Calculated properties

CoNb2N3 (P6_3/mcm) by r²SCAN => net magnetization 0.00 μB per atom
Mg2ScN2H (R3m) by r²SCAN => shear modulus G 60 GPa, tensile modulus 153 GPa